{"formula": "MoSTe", "sg": "#160", "xc": "rev-vdW-DF2", "theoretical direct band gap [eV]": 1.343}